First-principles data

At the r2SCAN level, orthorhombic ordered Ga₀.₂Al₀.₈N (Immm, #71) shows a lattice constant a of 2.881 Å, a b-axis length of 4.075 Å, a lattice constant c of 14.42 Å, a ρ_calc of 4.861 g cm⁻³, an average nearest-neighbor distance of 2.020 Å and a min. Ga–1NN distance of 2.037 Å.

At the HSE06 level, tetragonal SrCu₂O₂ (I4₁/amd, #141) (-2% uniaxial deformation along [001]) shows a calculated bandgap energy of 3.21 eV. When unstrained SrCu2O2 (tetragonal, I41/amd) is measured, the band gap is 3.3 eV (direct).

At the SCAN level, trigonal Nb₄S₃Se₂Te₃ (P3m1, #156) (remark: doubtful: it includes the strain energy of another functional's geometry) shows a formation energy per atom of -0.82 eV per atom.

At the r2SCAN level, Hf₂AlN MAX phase (P6₃/mmc, #194) shows a softest optical mode frequency at q = 0 (negative if unstable) of 60.34 1/cm.